Computed values

r²SCAN-L predicts that Au2TiZn2 (Cmcm) has a density of states within about 0.2 eV of the Fermi level of 0.418 states/eV per atom.
HISS predicts that the (11-20) surface plane of In2La2NiPt3 (P3m1) (11.4 Å thick film) has a density of states within about 0.2 eV of the Fermi level of 0.366 states/eV per atom.
r2SCAN meta-GGA predicts that the (11-20) surface of TaVCrC2 (R3m) (7.4 Å film) (remark: doubtful) has a density of states within about 0.2 eV of the Fermi level of 0.492 states/eV per atom, a spin polarisation near the Fermi level of 15.74 % and a largest spin moment on one atom of 2.167 μB.
r²SCAN+rVV10+SOC predicts that HfMoN (P4/nmm) has a density of states within about 0.2 eV of the Fermi level of 0.363 states/eV per atom.
r2SCAN meta-GGA gives AgAu2 (I4/mmm) a density of states within about 0.2 eV of the Fermi level of 0.287 states/eV per atom and a mean Fermi velocity of 11.52 10⁵ m/s.
DFT-LDA gives Cu3In (I4/mmm) a density of states within about 0.2 eV of the Fermi level of 0.274 states/eV per atom and a mean Fermi velocity of 12.44 10⁵ m/s.
DFT (PBEsol) gives the (110) surface of VPt3Zn2 (P4/mmm) (7.8 Å film) a density of states within about 0.2 eV of the Fermi level of 0.770 states/eV per atom.
DFT (PBEsol) predicts that the (110) surface of Ca2LaIr (Pnma) (8.9 Å film) has a density of states within about 0.2 eV of the Fermi level of 0.820 states/eV per atom.
DFT-LDA predicts that the (101) surface of Sc4HfCu5 (P4/mmm) (9.4 Å film) has a density of states within about 0.2 eV of the Fermi level of 1.132 states/eV per atom.
r2SCAN meta-GGA gives the (0001) surface plane of nickel (Ni) (R-3m) (12.0 Å thick film) a density of states within about 0.2 eV of the Fermi level of 1.005 states/eV per atom, a spin polarisation near the Fermi level of -70.91 % and a largest spin moment on one atom of 0.836 μB.
optB88-vdW gives the (110) surface plane of MoNiTi2 (P4/mmm) (4.4 Å thick film) a density of states within about 0.2 eV of the Fermi level of 1.157 states/eV per atom.
HISS gives the (010) surface plane of AgCu5 (Cmmm) (10.9 Å thick film) (remark: doubtful) a density of states within about 0.2 eV of the Fermi level of 0.184 states/eV per atom.
r2SCAN meta-GGA gives the (0001) surface plane of AlV3Zn3 (P63/m) (8.7 Å thick film) a density of states within about 0.2 eV of the Fermi level of 0.664 states/eV per atom.
MS-PBEl predicts that a film, in (010) orientation, of FeGaSc4 (thickness t ≈ 12 Å (ordered-cell indices), Hf substitution at the outermost Sc sites) has a density of states within about 0.2 eV of the Fermi level of 0.973 states/eV per atom.
rev-vdW-DF2 predicts that B4TaW2 (Immm) has a density of states within about 0.2 eV of the Fermi level of 0.304 states/eV per atom.
r2SCAN meta-GGA predicts that the (110) surface plane of CuMo (P4/mmm) (3.6 Å thick film) has a density of states within about 0.2 eV of the Fermi level of 0.601 states/eV per atom.
rMS-RPBEl predicts that a (100) film of ZrAu2Al2 (about 8 Å thick, with Sn for the outermost Al) has a density of states within about 0.2 eV of the Fermi level of 0.521 states/eV per atom.
r2SCAN meta-GGA predicts that the (100) surface of Mg6CuZn (I4/mmm) (4.4 Å film) has a density of states within about 0.2 eV of the Fermi level of 0.466 states/eV per atom.
HSE06 hybrid DFT predicts that the (101) surface plane of NiRu4Y5 (P4/mmm) (6.6 Å thick film) has a density of states within about 0.2 eV of the Fermi level of 0.583 states/eV per atom.
r2SCAN meta-GGA gives the (100) surface plane of CoCrPt2 (I4/mmm) (3.7 Å thick film) (remark: not the ground state) a density of states within about 0.2 eV of the Fermi level of 1.131 states/eV per atom, a spin polarisation near the Fermi level of -2.37 % and a largest spin moment on one atom of 3.850 μB.
HSE12 predicts that the (110) surface plane of Ir4Ti4Zr5 (I4/m) (14.9 Å thick film) has a density of states within about 0.2 eV of the Fermi level of 0.384 states/eV per atom.
GAM predicts that the (311) surface plane of nickel digermanide (NiGe2) (Fm-3m) (8.5 Å thick film) has a density of states within about 0.2 eV of the Fermi level of 0.415 states/eV per atom.
HSE06 hybrid DFT gives the (110) surface plane of Cu2MgSc (Fm-3m) (6.7 Å thick film) a density of states within about 0.2 eV of the Fermi level of 0.558 states/eV per atom.
HSEsol gives the (100) surface plane of CoIr2Ni (I-4m2) (5.4 Å thick film) a density of states within about 0.2 eV of the Fermi level of 0.457 states/eV per atom, a spin polarisation near the Fermi level of -1.52 % and a largest spin moment on one atom of 2.231 μB.